Computed values

GGA-PBEsol predicts that HfSnO4 in P-4m2 (remark: doubtful) has a birefringence Δn (n_e − n_o) of -0.064.
GGA-PBEsol gives tetragonal PbTiO3 (remark: doubtful) a birefringence Δn (n_e − n_o) of -0.111.
PW91 predicts that cubic GaAs in F-43m (on the lattice of GaP) has a birefringence Δn (n_e − n_o) of 0.000.
GGA-PBEsol predicts that diamond (C) (-1.5% biaxial strain in the (001) plane) (remark: doubtful) has a birefringence Δn (n_e − n_o) of 0.045. Experiment gives unstrained C (graphite, P63/mmc) a size of the birefringence of 0.5 (single crystal).
r²SCAN gives rosiaite (PbSb2O6) (remark: doubtful: two programs disagree under PBEsol) a birefringence Δn (n_e − n_o) of -0.046.
r²SCAN gives tetragonal Th2N2Se in I4/mmm (on the lattice of Th2N2Te) (remark: doubtful: two programs disagree under PBEsol) a birefringence Δn (n_e − n_o) of -0.207.
r²SCAN gives trigonal Sc3InGa2N6 in P3m1 (remark: doubtful: two programs disagree under PBEsol) a birefringence Δn (n_e − n_o) of -0.044.
GGA-PBEsol gives tetragonal Li3Cl2F in I4/mmm (remark: doubtful) a birefringence Δn (n_e − n_o) of -0.043.
GGA-PBE gives B3 ZnO a birefringence Δn (n_e − n_o) of 0.000. In the lab, ZnO (hexagonal, P63mc) shows a size of the birefringence of 0.016 (at 589 nm).
PBE+D3 predicts that cubic CdS in F-43m has a birefringence Δn (n_e − n_o) of 0.000. Measurements on CdS (P63mc) find a size of the birefringence of 0.018 (single crystal, at 650 nm).
GGA-PBEsol gives rhombohedral ScInN2 in R-3m (+1.6% biaxial strain in the (0001) plane) (remark: doubtful) a birefringence Δn (n_e − n_o) of -0.124.
GGA-PBE gives cubic K2PdCl6 in Fm-3m a birefringence Δn (n_e − n_o) of 0.000.
DFT-LDA predicts that zinc-blende ZnSe in F-43m has a birefringence Δn (n_e − n_o) of 0.000.
PBE+D3(BJ) gives trigonal CdCl2 in P-3m1 (remark: doubtful) a birefringence Δn (n_e − n_o) of -0.177.
GGA-PBEsol gives vacancy-ordered double perovskite Rb2SnBr6 in Fm-3m (at 3 GPa) a birefringence Δn (n_e − n_o) of 0.000.
GGA-PBE gives trigonal Mg2ZnO3 in P-3m1 (-3.6% uniaxial strain along [0001], other dimensions held) (remark: doubtful) a birefringence Δn (n_e − n_o) of -0.034.